Compound, Space group, Case, Functional, Result
HfTa₂Nb₂C₅, C2/m, "Si-for-C substitution (next to 1 Hf, 2 Nb and 3 Ta), substitution level 1/15", PBEsol, average DOS within approximately ±0.4 eV of the Fermi level 0.327 states/eV per atom
Ag₉Al₂Sn, P4/mmm, "neutral Sn-on-Al antisite defect, 24 atoms per supercell", r2SCAN, average DOS within approximately ±0.4 eV of the Fermi level 0.271 states/eV per atom
TaPd₂, Immm, "Sb-for-Ta substitution, substitution level 1/9", HSE06, average DOS within approximately ±0.4 eV of the Fermi level 0.437 states/eV per atom
HfIn₁₅Bi₁₆, I4̄m2, -, r2SCAN-L, average DOS within approximately ±0.4 eV of the Fermi level 0.366 states/eV per atom
BaIrP, P213, "C substituting for P, 1 in 16", PBEsol, average DOS within approximately ±0.4 eV of the Fermi level 0.350 states/eV per atom
V₂RhGa, I4/mmm, "Zn-for-Ga substitution, substitution level 1/8", HSE06, average DOS within approximately ±0.4 eV of the Fermi level 0.371 states/eV per atom
Ba4Au3Zn, Pmm2, -, PBEsol, average DOS within approximately ±0.4 eV of the Fermi level 0.743 states/eV per atom
TaMo4, I4/mmm, "Mn substituting for Mo (8-fold site), 1 in 20", PBEsol, average DOS within approximately ±0.4 eV of the Fermi level 0.586 states/eV per atom; spin polarisation near the Fermi level 13.28 %; total spin magnetic moment of the cell 0.967 μB; largest atomic spin magnetic moment 1.456 μB